Calculated properties

Formula  Case  Functional  Remark  Result
NH₂/NH-terminated amorphous Si₃N₄ (4.3 NH₂/nm², 4.3 NH/nm²)  MoO2Cl2 adsorbed on a full inhibitor layer of acetic acid (bound by AcOH + NH2* → C2H3O2* + NH3; 4.3 per nm²), 1.16 nm² periodic slab model  transition-state theory on r2SCAN+rVV10  not checked against measurements; one patch of a glass that a learned potential made; the slab has a lower form; with estimated vibrations  Arrhenius Ea for molecular desorption at 400 °C 1.01 eV; log10 of the prefactor of molecular desorption in s⁻¹ at 400 °C 17.2; log10[k_des,mol (s⁻¹)] at 250 °C 7.5; log10[k_des,mol (s⁻¹)] at 400 °C 9.7; log10[k_des,mol (s⁻¹)] at 550 °C 11.0
bare W(110) surface  tetrakis(dimethylamido)hafnium adsorbed on a full inhibitor layer of butanal (bound by butanal → C4H7O* + ½ H2; 4.0 per nm²), less one molecule per cell,, 1.48 nm² periodic slab model  transition-state theory on rev-vdW-DF2//r2SCAN+rVV10  not checked against measurements; with estimated vibrations  Arrhenius Ea for molecular desorption at 250 °C 0.82 eV; log10[k_des,mol (s⁻¹)] at 150 °C 9.3; log10[k_des,mol (s⁻¹)] at 250 °C 11.2; log10[k_des,mol (s⁻¹)] at 350 °C 12.4
amorphous SiO₂ with 4.1 OH/nm²  MoO2Cl2 adsorbed on a full inhibitor layer of CF3COOH (bound by CF3COOH + OH* → C2O2F3* + H2O; 3.4 per nm²), less one molecule per cell,, 1.45 nm² periodic slab model  transition-state theory on ωB97M-V//r2SCAN+rVV10  not checked against measurements; one patch of a glass that a learned potential made; the slab has a lower form; with estimated vibrations  Arrhenius Ea for molecular desorption at 400 °C 0.61 eV; log10[k_des,mol (s⁻¹)] at 250 °C 10.5; log10[k_des,mol (s⁻¹)] at 400 °C 11.8; log10[k_des,mol (s⁻¹)] at 550 °C 12.7
amorphous Al₂O₃ with 7.2 OH/nm²  Mo(CO)6 adsorbed on a full inhibitor layer of methanethiol (bound by MeSH + OH* → CH3S* + H2O; 4.5 per nm²), less one molecule per cell,, 1.11 nm² periodic slab model  transition-state theory on HSE06-D3(BJ)//r2SCAN+rVV10  not checked against measurements; one patch of a glass that a learned potential made; the slab has a lower form; with estimated vibrations  Arrhenius Ea for molecular desorption at 250 °C 0.73 eV; log10[k_des,mol (s⁻¹)] at 150 °C 7.7; log10[k_des,mol (s⁻¹)] at 250 °C 9.4; log10[k_des,mol (s⁻¹)] at 350 °C 10.5
amorphous HfO₂ with 6.7 OH/nm²  TiCl4 adsorbed, 1.19 nm² periodic slab model  transition-state theory on ωB97M-V//r2SCAN+rVV10  not checked against measurements; includes a surface proton's move; one patch of a glass that a learned potential made; the adsorbed molecule has a nearly broken bond  Arrhenius Ea for molecular desorption at 250 °C 2.21 eV; log10[k_des,mol (s⁻¹)] at 150 °C -8.0; log10[k_des,mol (s⁻¹)] at 250 °C -2.9; log10[k_des,mol (s⁻¹)] at 350 °C 0.5; log10[k_des,mol (s⁻¹)] at 450 °C 2.9
bare Co(0001)  bis(ethylcyclopentadienyl)ruthenium adsorbed, 0.84 nm² cell  transition-state theory on rev-vdW-DF2//r2SCAN+rVV10  this method missed its lab check on desorption; a lower, reacted state exists; crowded by its periodic images  Arrhenius Ea for molecular desorption at 250 °C 1.00 eV; log10[k_des,mol (s⁻¹)] at 150 °C 5.6; log10[k_des,mol (s⁻¹)] at 250 °C 7.9; log10[k_des,mol (s⁻¹)] at 350 °C 9.5; log10[k_des,mol (s⁻¹)] at 450 °C 10.5
bare Ru(0001) surface  (cyclopentadienyl)tris(dimethylamido)hafnium adsorbed on a full inhibitor layer of butylamine (bound by BuNH2 → C4H10N* + ½ H2; 2.5 per nm²), 1.57 nm² periodic slab model  transition-state theory on r2SCAN+rVV10  not checked against measurements; with estimated vibrations  Arrhenius Ea for molecular desorption at 250 °C 0.77 eV; log10 of the prefactor of molecular desorption in s⁻¹ at 250 °C 19.1; log10[k_des,mol (s⁻¹)] at 150 °C 9.9; log10[k_des,mol (s⁻¹)] at 250 °C 11.7; log10[k_des,mol (s⁻¹)] at 350 °C 12.9
bare Mo(110) surface  MoCl5 adsorbed on a full inhibitor layer of pentanenitrile (bound by BuCN → C5H8N* + ½ H2; 2.6 per nm²), 1.54 nm² periodic slab model  transition-state theory on r2SCAN+rVV10  not checked against measurements; with estimated vibrations  Arrhenius Ea for molecular desorption at 400 °C 2.30 eV; log10 of the prefactor of molecular desorption in s⁻¹ at 400 °C 18.1; log10[k_des,mol (s⁻¹)] at 250 °C -4.2; log10[k_des,mol (s⁻¹)] at 400 °C 0.8; log10[k_des,mol (s⁻¹)] at 550 °C 3.9
bare Cu(111) surface  HfCl4 adsorbed on a full inhibitor layer of acetylacetone (enol) (bound by Hacac → C5H7O2* + ½ H2; 2.7 per nm²), 1.48 nm² periodic slab model  transition-state theory on rev-vdW-DF2//r2SCAN+rVV10  not checked against measurements; the inhibitors move aside, over an unknown barrier; with estimated vibrations  Arrhenius Ea for molecular desorption at 250 °C 1.67 eV; log10[k_des,mol (s⁻¹)] at 150 °C -3.1; log10[k_des,mol (s⁻¹)] at 250 °C 0.7; log10[k_des,mol (s⁻¹)] at 350 °C 3.3
amorphous TiO2 with 4.1 OH per nm²  tetrakis(dimethylamido)hafnium adsorbed on a full inhibitor layer of acetylacetone (enol) (bound by Hacac + OH* → C5H7O2* + H2O; 2.0 per nm²), 1.46 nm² cell  transition-state theory on HSE06-D3(BJ)//r2SCAN+rVV10  not checked against measurements; one patch of a glass that a learned potential made; with estimated vibrations  Arrhenius Ea for molecular desorption at 250 °C 1.14 eV; log10[k_des,mol (s⁻¹)] at 150 °C 10.4; log10[k_des,mol (s⁻¹)] at 250 °C 13.0
bare Ta(110) surface  MoCl5 adsorbed, 1.23 nm² periodic slab model  transition-state theory on r2SCAN+rVV10  a lower, reacted state exists  Arrhenius Ea for molecular desorption at 250 °C 8.77 eV; log10 of the prefactor of molecular desorption in s⁻¹ at 250 °C 18.9; log10[k_des,mol (s⁻¹)] at 150 °C -85.5; log10[k_des,mol (s⁻¹)] at 250 °C -65.5; log10[k_des,mol (s⁻¹)] at 350 °C -52.0; log10[k_des,mol (s⁻¹)] at 450 °C -42.2